Computed values

| compound | symmetry | theory | result |
|---|---|---|---|
| Mg₂ZrO₄ | C2/m, No. 12 | r2SCAN | mean distance from O to its 4 nearest neighbours 2.077 Å |
| Be₂TeO | Cm, No. 8 | r2SCAN | mean distance from O to its 4 nearest neighbours 1.739 Å; mean distance from Te to its 4 nearest neighbours 2.492 Å |